Computed values

When In2B3Sb5 (space group No. 42) (external pressure of 0.5 GPa) is calculated with DFT (PBE), the DOS near E_F (about ±0.2 eV) is 0.419 states/eV per atom. We ran r2SCAN+D3(BJ) on NbS2Cl2 (space group No. 12) and found that its calculated minimum direct energy gap is 1.670 eV. When InAl4PN6 (space group No. 156) is calculated with DFT-LDA, the D_calc is 4.199 g/cm^3, the average nearest-neighbor distance is 1.876 Å, the a-axis length is 3.207 Å, the lattice parameter c is 15.00 Å and the avg. 1NN shell distance (P site) is 1.712 Å. We ran DFT (PBEsol) on vanadium(III) oxide (space group No. 166) (+0.8% equibiaxial strain in (0001)) and found that its lattice strain Δd/d_0 of the (0001) planes is -1.887 %.